MoSi2(110) surface step SiCl2I2(a) → SiClI2(a) + Cl(a) (tetragonal phase, Mo/Si-terminated) by harmonic transition-state theory on RPBE//rev-vdW-DF2 -> log10 k_fwd (s⁻¹) at 200 °C 9.8, log10 k_fwd (s⁻¹) at 300 °C 10.3, log10 k_fwd (s⁻¹) at 400 °C 10.6, log10 of the reverse rate constant in s⁻¹ at 300 °C, per site at unit coverages 2.9, log₁₀ of the surface reaction probability per collision from the gas phase at 300 °C 0.0
gas-phase ligand-exchange reaction SiCl(CH3)3 + Si2H6 → SiHCl(CH3)2 + CH3SiH2SiH3 by PBE0-D3(BJ)//ωB97X-D3(BJ) (remark: not checked against measurements) -> enthalpy of reaction at 298 K 12.6 kJ/mol
CH2CHCH on the (111) surface of rhodium by rev-vdW-DF2 (remark: this method missed its lab check) -> E_form using CH4 gas and H2 gas as references 2.27 eV
c-boron nitride, complex of oxygen replacing nitrogen and oxygen replacing nitrogen, lowest-energy configuration for each charge state by HSE06 (remark: not checked against measurements) -> ΔE^f (q = 0, hydrostatic, ΔV/V0 = -1.5%) 151 meV, ΔE^f (q = 0, hydrostatic, ΔV/V0 = +1.5%) -152 meV, strain-induced change in formation energy of the defect in charge state 0, most favourable orientation, (001) biaxial strain of -2% -75 meV, strain-induced change in formation energy of the defect in charge state 0, most favourable orientation, (001) biaxial strain of +2% -503 meV, formation enthalpy change of the defect in charge state 0 with uniaxial loading along [110] to -1% strain, preferred orientation -59 meV, formation enthalpy change of the defect in charge state 0 with uniaxial loading along [110] to +1% strain, preferred orientation -306 meV
zinc-blende AlAs (F-43m), H on As's site, neutral, H relaxed off the site, like an interstitial beside a vacancy by HSE06 -> H self-force constant along the softest principal axis 1.6 eV/Å², intermediate principal value of the onsite force-constant tensor Φii of the hydrogen atom 1.8 eV/Å², maximum principal value of the onsite force-constant tensor Φii of the hydrogen atom 4.5 eV/Å²
Si–O bond cleavage in Si(OSiH3)2F-OSiH3 (a cluster model of SiO2) by HF in aqueous solution, 3 additional explicit H₂O, etchant at 1 mol L⁻¹, associative reaction path by LC-ωPBE-D3(BJ)/SMD//B3LYP-D4 (remark: this method missed its lab check) -> effective activation Gibbs energy at 25 °C (maximum rise above the lowest preceding minimum, reactants included) 48.9 kJ/mol, decadic logarithm of the Eyring–Polanyi rate per bond in s⁻¹ at 25 °C with etchant at 1 mol dm⁻³ 4.2
lithium interstitial in amorphous hydrogenated silicon, 10 at.% hydrogen, EF = Eg/2 above the VBM by DD-PBE0 on r2SCAN geometries (remark: not checked against measurements; a learned potential made the glass) -> minimum-energy charge state q 1 e
monoclinic (P21/c) Hf0.5Zr0.5O2 with Fe on 6.25% of the cation sites and compensating vacancies on 1.56% of the O sites, stress-free, one quasi-random Hf15Zr15Fe2O63 cell by HSE06 -> mean static relative permittivity at constant strain 18.3, lowest principal static dielectric constant at constant strain 15.9, intermediate principal static κ at fixed strain 19.0, largest principal static dielectric constant at fixed strain 20.1
a-SiO2 with OH coverage of 4.1 nm⁻², surface O atom (bonded to Si, and to Si of the adsorbate; 0.4 Å below the adsorbate-free surface's top heavy atom) beside the adsorbed product of the step O-SiMe2(NMe2)* + H2O → O-SiMe2(OH)* + HNMe2 (earlier: SiMe2(NMe2)2 binds at O-H and loses NMe2 as HNMe2), θ = 0.69 nm⁻² by r2SCAN+rVV10 (remark: one small patch, and a learned potential made the glass; the surface is metastable, as it has a lower form; the product may have lower forms) -> length of the O–Si bond 1.60 Å, r(O_surf–Si_ads) 1.64 Å
perovskite-phase SrTiO3 with La occupying 1 of the Sr sites and Al occupying 1 of the Ti sites in 4 formula units, lowest-energy ordering identified, epitaxial (001) film strained biaxially by -1%, P2, axes apc ≤ bpc, single-domain state at T = 0 K, strain held fixed by PBEsol (remark: the same calculation in r2SCAN+rVV10 missed its lab check; for one orientation of the dopants; omits the quantum motion that keeps real SrTiO3 non-polar) -> ΔD/(ε0 ΔE) normal to the film between E = ±1 MV/cm 71.4, induced polarization along the film normal at E = 1 MV/cm (stiffer bias polarity) 6.18 μC/cm², stored energy density U (E = 1 MV/cm, out of plane, stiffer polarity) 3.02 J/cm³
molybdenum (Mo), boron interstitial defect, lowest-energy structure on the migration pathway by RPBE (remark: the same calculation in PBEsol missed its lab check) -> lowest principal value of the force dipole tensor (positive when it dilates the crystal) 10.5 eV, intermediate principal elastic dipole component (sign convention: positive = expansive) 10.5 eV, P1 (elastic dipole principal values ordered P1 ≥ P2 ≥ P3, positive for dilatation of the crystal) 26.0 eV
amorphous Ga2O3, Ga atom (neighbours O at 1.86, 1.91, 1.92, 1.92 and 2.09 Å; nearest metal Ga at 2.85 Å; 3.89 Å from the defect) at an O vacancy (charge +1; the missing O was bonded to 3 Ga; nearest metals Ga at 1.6 Å, Ga at 2.8 Å, Ga at 2.9 Å, Ga at 3.2 Å and Ga at 3.3 Å) by HSE06 on r2SCAN geometries (remark: not checked against measurements; a learned potential made the glass; this method's Ga and In couplings were 30 to 70% too small in two measured radicals; the isotropic part lacks core polarization; this form is never the stable one in HSE06) -> a_iso for ⁶⁹Ga 23.8 MHz, principal value of A(⁶⁹Ga) with the smallest magnitude 23.2 MHz, principal ⁶⁹Ga hyperfine coupling constant of intermediate magnitude 23.7 MHz, ⁶⁹Ga HFC tensor principal value of greatest magnitude 24.6 MHz
baddeleyite-type hafnia, complex of a nitrogen interstitial defect and a nitrogen interstitial defect, -1 charge state, S = 1/2, near-Ci symmetry by PBEsol on HSE06 geometries -> summed spin population Σρ(Hf) 0.22 electrons, summed spin population Σρ(N) 0.65 electrons, summed spin population Σρ(O) 0.13 electrons
dissociative electron capture by GeO yielding Ge⁻ + O in the gas phase by B2GP-PLYP-D3(BJ)//ωB97X-D3(BJ) (remark: not checked against measurements) -> thermochemical threshold at 0 K 5.63 eV
AsH3 adsorbed on TiN(111), with a full layer of NH in the places of the next N, coverage 1.08 per nm², intact by rev-vdW-DF2 (remark: not checked against measurements; an idealized termination) -> electronic adsorption energy ΔE_ads, exothermic negative -0.20 eV
an isolated pair of neutral Mg atoms, lowest electronic state found, relative to the separate atoms by scalar-relativistic LDA (remark: not checked against measurements) -> pair potential V(r) at r = 0.8 Å 96.72 eV, pair potential V(r) at r = 0.9 Å 60.60 eV, pair potential V(r) at r = 1 Å 39.86 eV, pair potential V(r) at r = 1.1 Å 27.63 eV, pair potential V(r) at r = 1.2 Å 20.14 eV, pair potential V(r) at r = 1.3 Å 15.27 eV
the gas-phase dissociative ionization e⁻ + MoCp2Me → MoCp2 + CH3⁺ + 2 e⁻ by ωB97M-V//ωB97X-D3(BJ) (remark: not checked against measurements) -> thermochemical threshold at 0 K 11.53 eV
amorphous In2O3, In atom (bonded to 6 O; 3.58 Å from the defect) at an O vacancy (charge +2; the missing O was bonded to 4 In; nearest metals In at 2.2 Å, In at 2.5 Å, In at 2.9 Å, In at 3.0 Å and In at 3.6 Å) by r2SCAN (remark: such values missed their lab check, which had only other elements; a learned potential made the glass) -> ¹¹⁵In quadrupolar coupling constant C_Q -156 MHz, electric field gradient asymmetry parameter 0.46
a single Ir adatom at an A step (with a square microfacet), with Ti in every second site of its edge, of Ir(111) by RPBE (remark: the same calculation in r2SCAN+rVV10 missed its lab check on barriers; the added element's arrangement is assumed) -> terrace hopping barrier, upper terrace 0.471 eV, diffusion barrier for hopping along the lower step edge 1.302 eV, hopping barrier for interlayer transport down the step, measured from the upper-edge site 0.711 eV, additional step-edge barrier for hopping down, taken as descent saddle energy minus terrace saddle energy -0.540 eV, activation energy for step descent via the exchange mechanism, starting at the upper edge 0.164 eV, saddle-point energy for step descent by exchange relative to the terrace-diffusion saddle point -1.087 eV
gas-phase dissociative ionization e⁻ + BH3(NCMe) → BH3 + MeCN⁺ + 2 e⁻, NCMe: acetonitrile by ωB97M-V//ωB97X-D3(BJ) (remark: not checked against measurements) -> thermochemical threshold at 0 K 12.69 eV
amorphous InGaZnO4 with a low mass density of 5.24 g cm⁻³, O atom (bonded to 1 In, 1 Ga and 1 Zn; 2.40 Å from the defect) at an O vacancy (charge 0; the missing O was bonded to 1 In, 1 Ga and 1 Zn; nearest metals Zn at 1.7 Å, In at 1.7 Å, Ga at 2.8 Å, In at 3.1 Å and Ga at 3.3 Å) by HSE06 on r2SCAN geometries (remark: such values missed their lab check; a learned potential made the glass) -> electric quadrupole coupling constant C_Q of the O-17 nucleus 4.85 MHz
gaseous CoCl2(NHMe2), name: dichloro(dimethylamine)cobalt by ωB97M-V//ωB97X-D3(BJ) -> spin multiplicity of the ground state 4
gaseous pentaethoxotantalum (Ta(OEt)5), C atom (bonded to 3 H and C; one of 5 alike), isolated molecule by r2SCAN on r2SCAN+rVV10 geometries -> ground-state partial charge on C from Bader analysis 0.00 e, q_Bader(C) with the core hole (hole charge included) -1.11 e, max–min spread in initial-state C 1s chemical shifts among like atoms 0.16 eV
the reaction cyclo[CH2CH2CH2CHCH]* → cyclo[CH2CH2CHCHCH]* + H* on Si-terminated NiSi2(111) by rev-vdW-DF2 (remark: this method missed its lab check) -> reaction barrier measured from the adsorbed reactant 1.02 eV, ETS − E(gas-phase reactant) -0.21 eV